Calculated properties

| Crystal | Symmetry | Case | Method | Remark | Result |
|---|---|---|---|---|---|
| Ti3GeN2 | P63/mmc, #194 | (20-21) facet | r2SCAN | - | specific surface energy 1.68 J m-2 |
| Ti2P | P-62m | (11-21) surface | r2SCAN | on the second side of (11−21), next to Ti | dissociation barrier of adsorbed H2O (r2SCAN) 0.12 eV; dissociative chemisorption energy of H2O with fragments on neighbouring sites at the r²SCAN level -3.93 eV; H2O dissociation TS energy (r2SCAN) -1.293 eV |
| MgZnTi2O6 | R3, #146 | neutral oxygen monovacancy, under oxygen-rich conditions | r2SCAN | - | E_form 5.64 eV |
| Hg8Cd7SnO16 | C2/m, #12 | - | HSE06 | - | theoretical density 8.72 g cm⁻³; energy relative to competing phases 44 meV atom⁻¹ |